Calculated properties

vdW-DF2 predicts that B1 scandium monoantimonide has an incompressibility of 57 GPa. Experiment gives it a bulk modulus of 58 GPa.
MACE-MPA-0 (machine-learned potential) gives zirconium chromium nitride (Zr4CrN5) (R-3m, no. 166) an incompressibility of 229 GPa.
MACE-MPA-0 (machine-learned potential) predicts that MgGaAlS3Se (Cc, no. 9) has an incompressibility of 37 GPa.
PET-OMat-S (machine-learned potential) predicts that the Hf-W compound Hf2W (C2/m, no. 12) has an incompressibility of 128 GPa.
MACE-MPA-0 (machine-learned potential) predicts that CdCo2AsP (I4mm, no. 107) has an incompressibility of 117 GPa.
MACE-MPA-0 (machine-learned potential) gives the Ta-Fe-Cd compound TaFe4Cd (F-43m, no. 216) an incompressibility of 187 GPa.
r2SCAN predicts that diamond cubic Si (Fd-3m) has an incompressibility of 98 GPa. When it is measured, the bulk modulus is 97.9 GPa (298 K, adiabatic, Voigt-Reuss-Hill average).
MACE-MPA-0 (machine-learned potential) gives the Sc-Mn compound ScMn2 (Fd-3m, no. 227) an incompressibility of 144 GPa.